ωB97M(2) with measured sublimation enthalpies and rev-vdW-DF2's formation energy of the solid run on the reaction TaBr5(g) + 3/2 Si3H8(g) → TaSi2(s) + 5/2 SiBr2(g) + 6 H2(g) (remark: the same calculation in ωB97M-V missed its lab check) finished: reaction enthalpy at 298 K = 1.38 eV
ωB97M(2) with measured sublimation enthalpies and rev-vdW-DF2's formation energy of the solid run on reaction NbH3Cp2(g) + 4/3 Si3H8(g) → NbSi2(s) + 2 cyclo[CH(SiH3)CHCHCHCH](g) + 23/6 H2(g) (remark: the same calculation in ωB97M-V missed its lab check) finished: reaction enthalpy at 298 K = -1.30 eV
ωB97M-V with measured sublimation enthalpies run on the reaction MoO2Br2(g) + 2 H2(g) + 2/3 NH3(g) → Mo(s) + 1/3 N2(g) + 2 HBr(g) + 2 H2O(g) (remark: this method missed its lab check) finished: reaction enthalpy at 298 K = -0.75 eV
ωB97M-V with measured sublimation enthalpies run on reaction RuH2(PF3)4(g) + 1/4 (CH3)3CNH2(g) → Ru(s) + 4 PF3(g) + CH4(g) + 1/4 NH3(g) (remark: this method missed its lab check) finished: reaction enthalpy at 298 K = 1.30 eV